Simulation summary

Q: What does spin-polarised G0W0 from HSE06 (with r2SCAN+U's spin-orbit coupling added) give for InNa$_3$O$_6$SnV (space group C2) (start: HSE06)?
A: The fundamental gap from one-shot GW on top of HSE06 including spin–orbit effects is 1.93 eV, the conduction band edge spin splitting (HSE06+G0W0 with SOC) is 0.00 eV and the energy of the lowest unoccupied d state above the CBM (G0W0 on HSE06, with SOC) is 3.62 eV.

Task: estimate the spin-polarised G0W0 from HSE06 (with PBEsol+U's spin-orbit coupling added) result for Fe2MoO4 (space group C2/m) (start: HSE06).
Answer: fundamental gap from one-shot GW on top of HSE06 including spin–orbit effects 1.69 eV, conduction band edge spin splitting (HSE06+G0W0 with SOC) 1.09 eV and energy of the lowest unoccupied d state above the CBM (G0W0 on HSE06, with SOC) 0.00 eV